Simulation summary

With r2SCAN+rVV10, we obtain for Ge(110):H, one H on each top Ge atom, after substituting Cl for 2.2 H per nm² (surface unit cell of 1.36 nm²) (remark: from a provisional projection) a ⟨ICOHP⟩ of Cl–Ge bonds, added Cl bound to 1 Ge of -5.83 eV and a mean Cl-Ge bond order (ICOBI) for added Cl bonded to 1 Ge of 0.83.